First-principles data

## alpha-Al2O3 (space group R-3c), La on Al's site next to Y on Al's site, charge -1, spin 1/2, about C1 symmetry
HSE06 results
total spin population on the Al atoms: 0.09 electrons
total spin population on the La atoms: 0.23 electrons
total spin population on the O atoms: 0.38 electrons
total spin population on the Y atoms: 0.30 electrons

## wurtzite aluminium nitride, Zn atom occupying an Al lattice site, defect charge +1, total spin 1, approximate point group Cs
PBEsol on HSE06 geometries results
total spin population on the Al atoms: 0.05 electrons
total spin population on the N atoms: 1.83 electrons
total spin population on the Zn atoms: 0.12 electrons